Computed values

crystal & case & theory & remark & result \\
\hline
Si (001) (2×1 phase, H-capped elsewhere) & band of the umbrella of SiH3 bonded to Si (mixed with the umbrella of SiH3 bonded to Ge; one mode per cell) at the reacting site after the step Si2H6(g) → SiH3* + SiH3* (at the two atoms of one dimer (bare Si and bare Ge)), 2.4 nm² surface cell & DFT-PBEsol & the product may have lower forms & harmonic frequency 814 cm^-1 \\
α-quartz silica & B in an interstitial position, charge +3, C2 symmetry, local vibrational mode: the 3rd highest of 4, in a phonon gap & RPBE at r²SCAN's lattice & its lab check passed, but had no case like this & harmonic vibrational frequency 888 cm^-1 \\